DFT results

rigid-ion Morse (force field) run on rutile SnO2 (P42/mnm) finished: ΔE relative to P6222 = -521.2 meV atom⁻¹